First-principles data

We ran transition-state theory on r2SCAN+rVV10 on dichlorobis(cyclopentadienyl)hafnium adsorbed on model SiOCH: methylated a-SiO<sub>2</sub>, 2.8 Si-CH<sub>3</sub> nm⁻², 1.4 OH nm⁻² (1.45 nm² surface unit cell, gas-phase pressure of 10 Pa) (remark: not checked against measurements; one patch of a glass that a learned potential made; the slab may have a lower form) and found that its log10 of the equilibrium fractional coverage of the molecular (non-dissociated) precursor state at 250 °C, ignoring its reactions is -6.6.